PBEsol gives In6PSb5 (space group C222) (at 1 GPa) a lowest optical phonon frequency at Γ (imaginary shown as negative) of 34.50 1/cm. PET-OMat-S (machine-learned potential) predicts that tetragonal Zr₃Au₂Ga (space group P4/mmm) has a K0 of 117 GPa.